DFT results

Task: estimate the rev-vdW-DF2 result for P adatom overlayer on Rh(211) (1.07 nm² cell).
Answer: surface work function at 13.1 adsorbates/nm² 5.04 eV and mean Bader charge per adsorbate at 13.1 per nm² 0.08 e

Task: estimate the rev-vdW-DF2 result for a layer of adsorbed NH₂ on silicon-terminated CoSi₂ (111) (1.12 nm² cell) (remark: the surface itself rearranges).
Answer: surface work function at 16.1 adsorbates/nm² 2.32 eV and mean Bader charge per adsorbate at 16.1 per nm² -0.72 e